Calculated properties

| formula | symmetry | functional | result |
|---|---|---|---|
| PaZrTc2 | P21/m | DFT (r2SCAN) | heat of formation -0.26 eV/atom |
| BaIn4Se7 | Pmn2_1, No. 31 | r2SCAN+rVV10 | V/N 29.8 Å³/atom |
| Ta2BC | R-3m, No. 166 | DFT (r2SCAN) | magnetic moment 0.00 μ_B/atom |
| Ag2MgGeO4 | Pc, No. 7 | r2SCAN+rVV10 | G-modulus 20 GPa; tensile modulus 56 GPa |